First-principles data

Within r²SCAN + SOC, monoclinic TiGeTe₆ in C2/m (remark: The undoped crystal's own electrons and holes change the coefficient by 10 μV/K or more up to 10¹⁹ per cm³ at 600 K and up to 10²⁰ at 900 K, and the second set's often at heavier doping and lower temperature too. Those values, of which some even have their sign reversed, hang on the gap, and on giving electrons and holes the same relaxation time. r2SCAN usually makes a gap too narrow. HSE06 gives these bands a gap of 0.48 eV) is found to have an intrinsic charge-carrier density (ni, 300 K) of 3.8e+16 cm^-3, an intrinsic charge-carrier density (ni, 600 K) of 3.7e+18 cm^-3 and an intrinsic charge-carrier density (ni, 900 K) of 2.5e+19 cm^-3.

Within r²SCAN + SOC, SrCa2PN in P4/mmm (remark: The undoped crystal's own electrons and holes change the coefficient by 10 μV/K or more up to 10¹⁸ per cm³ at 900 K, and the second set's often at heavier doping and lower temperature too. Those values hang on the gap, and on giving electrons and holes the same relaxation time. r2SCAN usually makes a gap too narrow. HSE06 gives these bands a gap of 1.17 eV) is found to have an intrinsic charge-carrier density (ni, 600 K) of 1.9e+16 cm^-3 and an intrinsic charge-carrier density (ni, 900 K) of 4.2e+17 cm^-3.

Ca3Ge2P4 in P21/c was studied in HSE06 + SOC, where its intrinsic charge-carrier density (ni, 900 K) equals 1.9e+16 cm^-3.

orthorhombic CaRh₂B₂ in Fddd was studied in r²SCAN + SOC (remark: The undoped crystal's own electrons and holes change the coefficient by 10 μV/K or more up to 10²¹ per cm³ at 300 K, up to 10²¹ at 600 K and up to 10²¹ at 900 K, and the second set's often at heavier doping and lower temperature too. Those values hang on the overlap, and on giving electrons and holes the same relaxation time. r2SCAN can close a real gap. HSE06 gives these bands no gap), where its intrinsic charge-carrier density (ni, 300 K) equals 8.4e+20 cm^-3, its intrinsic charge-carrier density (ni, 600 K) equals 9.2e+20 cm^-3 and its intrinsic charge-carrier density (ni, 900 K) equals 1.1e+21 cm^-3.

orthorhombic Ba₂ZnSb₂ in Ibam was studied in HSE06 + SOC, where its intrinsic charge-carrier density (ni, 300 K) equals 2.4e+14 cm^-3, its intrinsic charge-carrier density (ni, 600 K) equals 2.2e+17 cm^-3 and its intrinsic charge-carrier density (ni, 900 K) equals 3e+18 cm^-3.

trigonal RbAu₃Se₂ in P3̄m1 was studied in r²SCAN + SOC, where its intrinsic charge-carrier density (ni, 900 K) equals 1.5e+16 cm^-3.

Within HSE06 + SOC, 2H-molybdenum diselenide is found to have an intrinsic charge-carrier density (ni, 900 K) of 2.6e+16 cm^-3.

Within HSE06 + SOC, CuAu-ordered InGaP2 in P-4m2 is found to have an intrinsic charge-carrier density (ni, 900 K) of 4.5e+14 cm^-3.

KCuHfS3 in Cmcm was studied in r²SCAN + SOC (remark: The undoped crystal's own electrons and holes change the coefficient by 10 μV/K or more up to 10¹⁸ per cm³ at 900 K, and the second set's often at heavier doping and lower temperature too. Those values hang on the gap, and on giving electrons and holes the same relaxation time. r2SCAN usually makes a gap too narrow. HSE06 gives these bands a gap of 1.64 eV), where its intrinsic charge-carrier density (ni, 600 K) equals 1.2e+16 cm^-3 and its intrinsic charge-carrier density (ni, 900 K) equals 5.3e+17 cm^-3.

trigonal Sn₂Sb₂Te₅ in P3̄m1 was studied in HSE06 + SOC, where its intrinsic charge-carrier density (ni, 300 K) equals 7.6e+18 cm^-3, its intrinsic charge-carrier density (ni, 600 K) equals 3.2e+19 cm^-3 and its intrinsic charge-carrier density (ni, 900 K) equals 8.1e+19 cm^-3.

Within r²SCAN + SOC, monoclinic Zr₂TiNi₃PdAs₄ in Pm (remark: The undoped crystal's own electrons and holes change the coefficient by 10 μV/K or more up to 10²⁰ per cm³ at 300 K, up to 10²¹ at 600 K and up to 10²¹ at 900 K, and the second set's often at heavier doping and lower temperature too. Those values, of which some even have their sign reversed, hang on the overlap, and on giving electrons and holes the same relaxation time. r2SCAN can close a real gap. HSE06 gives these bands no gap) is found to have an intrinsic charge-carrier density (ni, 300 K) of 2.2e+20 cm^-3, an intrinsic charge-carrier density (ni, 600 K) of 4.1e+20 cm^-3 and an intrinsic charge-carrier density (ni, 900 K) of 7e+20 cm^-3.

trigonal Sr₃Al₂MoO₉ in P3̄m1 was studied in r²SCAN + SOC, where its intrinsic charge-carrier density (ni, 900 K) equals 2.2e+16 cm^-3.

hexagonal TbAuGe in P6₃mc was studied in hybrid DFT (HSE06), where its intrinsic charge-carrier density (ni, 300 K) equals 1.5e+20 cm^-3, its intrinsic charge-carrier density (ni, 600 K) equals 1.9e+20 cm^-3 and its intrinsic charge-carrier density (ni, 900 K) equals 2.5e+20 cm^-3.

Within r²SCAN + SOC, As2SeS2 in P21/c (remark: The undoped crystal's own electrons and holes change the coefficient by 10 μV/K or more up to 10¹⁸ per cm³ at 900 K, and the second set's often at heavier doping and lower temperature too. Those values hang on the gap, and on giving electrons and holes the same relaxation time. r2SCAN usually makes a gap too narrow. HSE06 gives these bands a gap of 1.80 eV) is found to have an intrinsic charge-carrier density (ni, 600 K) of 4e+14 cm^-3 and an intrinsic charge-carrier density (ni, 900 K) of 5.4e+16 cm^-3.

Within r²SCAN + SOC, TcP3 in Pnma (remark: The undoped crystal's own electrons and holes change the coefficient by 10 μV/K or more up to 10¹⁹ per cm³ at 600 K and up to 10²⁰ at 900 K, and the second set's often at heavier doping and lower temperature too. Those values, of which some even have their sign reversed, hang on the gap, and on giving electrons and holes the same relaxation time. r2SCAN usually makes a gap too narrow. HSE06 gives these bands a gap of 0.90 eV) is found to have an intrinsic charge-carrier density (ni, 300 K) of 5.4e+15 cm^-3, an intrinsic charge-carrier density (ni, 600 K) of 2.3e+18 cm^-3 and an intrinsic charge-carrier density (ni, 900 K) of 2.3e+19 cm^-3.

rhombohedral NaCd₄P₃ in R3̄m was studied in HSE06 + SOC, where its intrinsic charge-carrier density (ni, 600 K) equals 1.9e+16 cm^-3 and its intrinsic charge-carrier density (ni, 900 K) equals 3.4e+17 cm^-3.

Within hybrid DFT (HSE06), Dy2O2Te in I4/mmm is found to have an intrinsic charge-carrier density (ni, 900 K) of 9.6e+15 cm^-3.

Cd3Se2S in Cc was studied in r²SCAN + SOC, where its intrinsic charge-carrier density (ni, 600 K) equals 3.1e+14 cm^-3 and its intrinsic charge-carrier density (ni, 900 K) equals 2.5e+16 cm^-3.

orthorhombic CuGaS₂ (copper gallium sulfide) in Pmn2₁ was studied in r²SCAN + SOC (remark: The undoped crystal's own electrons and holes change the coefficient by 10 μV/K or more up to 10¹⁹ per cm³ at 300 K, up to 10²⁰ at 600 K and up to 10²⁰ at 900 K, and the second set's often at heavier doping and lower temperature too. Those values, of which some even have their sign reversed, hang on the gap, and on giving electrons and holes the same relaxation time. r2SCAN can close a real gap. HSE06 gives these bands a gap of 0.73 eV), where its intrinsic charge-carrier density (ni, 300 K) equals 3.3e+18 cm^-3, its intrinsic charge-carrier density (ni, 600 K) equals 1.2e+19 cm^-3 and its intrinsic charge-carrier density (ni, 900 K) equals 2.7e+19 cm^-3.

monoclinic BaCuN in C2/c was studied in HSE06 + SOC, where its intrinsic charge-carrier density (ni, 300 K) equals 2.5e+14 cm^-3, its intrinsic charge-carrier density (ni, 600 K) equals 1.8e+17 cm^-3 and its intrinsic charge-carrier density (ni, 900 K) equals 2.3e+18 cm^-3.

Within r²SCAN + SOC, rhombohedral Tl₆TeO₁₂ in R3̄ (remark: The undoped crystal's own electrons and holes change the coefficient by 10 μV/K or more up to 10²⁰ per cm³ at 300 K, up to 10²¹ at 600 K and up to 10²¹ at 900 K, and the second set's often at heavier doping and lower temperature too. Those values, of which some even have their sign reversed, hang on the gap, and on giving electrons and holes the same relaxation time. r2SCAN usually makes a gap too narrow. HSE06 gives these bands a gap of 0.81 eV; The holes are so heavy that they may hop rather than move in bands, which the calculation assumes) is found to have an intrinsic charge-carrier density (ni, 300 K) of 4.6e+18 cm^-3, an intrinsic charge-carrier density (ni, 600 K) of 2.4e+19 cm^-3 and an intrinsic charge-carrier density (ni, 900 K) of 5.3e+19 cm^-3.

Within r²SCAN + SOC, trigonal ordered CdTe₀.₂Se₀.₈ in P3m1 (remark: The undoped crystal's own electrons and holes change the coefficient by 10 μV/K or more up to 10¹⁹ per cm³ at 600 K and up to 10¹⁹ at 900 K, and the second set's often at heavier doping and lower temperature too. Those values, of which some even have their sign reversed, hang on the gap, and on giving electrons and holes the same relaxation time. r2SCAN usually makes a gap too narrow. HSE06 gives these bands a gap of 0.58 eV) is found to have an intrinsic charge-carrier density (ni, 300 K) of 2.9e+16 cm^-3, an intrinsic charge-carrier density (ni, 600 K) of 6.9e+17 cm^-3 and an intrinsic charge-carrier density (ni, 900 K) of 2.7e+18 cm^-3.

Within r²SCAN + SOC, sulvanite Cu₃NbTe₄ in P4̄3m (remark: The undoped crystal's own electrons and holes change the coefficient by 10 μV/K or more up to 10¹⁸ per cm³ at 900 K, and the second set's often at heavier doping and lower temperature too. Those values hang on the gap, and on giving electrons and holes the same relaxation time. r2SCAN usually makes a gap too narrow. HSE06 gives these bands a gap of 1.41 eV) is found to have an intrinsic charge-carrier density (ni, 600 K) of 7.4e+15 cm^-3 and an intrinsic charge-carrier density (ni, 900 K) of 4.2e+17 cm^-3.

Within r²SCAN + SOC, orthorhombic ordered Cd₀.₅Zn₀.₅Se in Pmn2₁ is found to have an intrinsic charge-carrier density (ni, 900 K) of 6.6e+15 cm^-3.

orthorhombic LiSr₂Ge₃ in Fmmm was studied in HSE06 + SOC, where its intrinsic charge-carrier density (ni, 300 K) equals 4.8e+20 cm^-3, its intrinsic charge-carrier density (ni, 600 K) equals 5.1e+20 cm^-3 and its intrinsic charge-carrier density (ni, 900 K) equals 5.6e+20 cm^-3.

Within HSE06 + SOC, cubic CdO (cadmium oxide) in F4̄3m is found to have an intrinsic charge-carrier density (ni, 600 K) of 3.5e+15 cm^-3 and an intrinsic charge-carrier density (ni, 900 K) of 1.6e+17 cm^-3.

rhombohedral InSnSbSe in R3m was studied in r²SCAN + SOC (remark: The undoped crystal's own electrons and holes change the coefficient by 10 μV/K or more up to 10²⁰ per cm³ at 300 K, up to 10²⁰ at 600 K and up to 10²¹ at 900 K, and the second set's often at heavier doping and lower temperature too. Those values hang on the overlap, and on giving electrons and holes the same relaxation time. r2SCAN can close a real gap. HSE06 gives these bands no gap), where its intrinsic charge-carrier density (ni, 300 K) equals 7.5e+19 cm^-3, its intrinsic charge-carrier density (ni, 600 K) equals 8.7e+19 cm^-3 and its intrinsic charge-carrier density (ni, 900 K) equals 1.1e+20 cm^-3.

Within HSE06 + SOC, skippenite (Bi₂TeSe₂) in R3̄m is found to have an intrinsic charge-carrier density (ni, 300 K) of 8.3e+16 cm^-3, an intrinsic charge-carrier density (ni, 600 K) of 2.4e+18 cm^-3 and an intrinsic charge-carrier density (ni, 900 K) of 1.1e+19 cm^-3.

rhombohedral LaMoN₃ in R3c was studied in HSE06 + SOC, where its intrinsic charge-carrier density (ni, 900 K) equals 3e+15 cm^-3.

Within r²SCAN + SOC, monoclinic La₄Te₃S₄ in C2/m is found to have an intrinsic charge-carrier density (ni, 900 K) of 3.4e+15 cm^-3.

monoclinic SrAuScTe₃ in P2₁/m was studied in HSE06 + SOC, where its intrinsic charge-carrier density (ni, 300 K) equals 1.1e+14 cm^-3, its intrinsic charge-carrier density (ni, 600 K) equals 8.8e+16 cm^-3 and its intrinsic charge-carrier density (ni, 900 K) equals 1.2e+18 cm^-3.

tetragonal Cu₂MoSe₄ in I4̄2m was studied in r²SCAN + SOC (remark: The undoped crystal's own electrons and holes change the coefficient by 10 μV/K or more up to 10¹⁸ per cm³ at 900 K, and the second set's often at heavier doping and lower temperature too. Those values hang on the gap, and on giving electrons and holes the same relaxation time. r2SCAN usually makes a gap too narrow. HSE06 gives these bands a gap of 1.51 eV), where its intrinsic charge-carrier density (ni, 600 K) equals 1.7e+16 cm^-3 and its intrinsic charge-carrier density (ni, 900 K) equals 9.7e+17 cm^-3.